Calculated properties

NbSO [Pm] by DFT-r2SCAN (remark: doubtful: it includes the strain energy of another functional's geometry) => enthalpy of mixing ΔH_mix from the R3m end members NbO2 and NbS2 0.945 meV per atom